Simulation summary

Q: What does r2SCAN give for Hf2VN3 (space group P-3m1)?
A: The a-axis lattice constant is 3.146 Å, the c-axis lattice parameter is 14.91 Å, the theoretical density is 11.69 g/cm3, the average nearest-neighbour interatomic distance is 2.175 Å, the minimum first-shell coordination distance d_min of V is 2.044 Å and the longest V bond length in the first coordination shell is 2.255 Å.

Task: estimate the r2SCAN result for h-BN (space group P6_3/mmc, hexagonal) (-3% biaxial strain in the (0001) plane).
Answer: computed electronic band gap 4.38 eV
Experimentally, unstrained BN (hexagonal, P63/mmc) has a band gap of 5.96 eV (indirect).

Q: What does MACE-MPA-0 (machine-learned potential) give for SnSc2CoO6 (space group P-6m2, hexagonal)?
A: The frequency of the lowest Γ-point optical mode (negative values denote imaginary frequencies) is 75.16 cm-1.

Q: What does PET-MAD-S 1.6 (machine-learned potential) give for TlKCl2 (space group P-3m1, trigonal)?
A: The bulk elastic modulus is 19 GPa.

Q: What does PBEsol give for CO2 (space group P3_221, trigonal) (at 10 GPa)?
A: The orientationally averaged effective hole mass (harmonic average) is 1.701 m_0.

Task: estimate the PBE result for CaMgCuS3 (space group P-6) (+3% uniaxial strain along [0001], other dimensions held).
Answer: average nearest-neighbour interatomic distance 2.413 Å, minimum first-shell coordination distance d_min of Cu 2.230 Å and longest Cu bond length in the first coordination shell 2.230 Å

Q: What does r2SCAN give for a sheet of Mg2SiSe6S (remark: doubtful)?
A: The valence band maximum below the vacuum level is 6.28 eV.

Q: What does optB88-vdW give for Ga2Zn2C3 (space group R3m, rhombohedral)?
A: The mean atomic volume is 12.8 Å3/atom.